According to r2SCAN, a neutral vacancy on the Cu sublattice in Cu2CdSnS3Se (Cm, #8) (32-atom cell, μi = μi(pure element)) has a formation energy of 0.75 eV.
At the LDA level, neutral H in an interstitial position in CoNiAs (P-62m, #189) (27-atom cell, μi = μi(pure element)) (remark: doubtful: it includes the strain energy of another functional's geometry) shows a formation energy of 0.04 eV.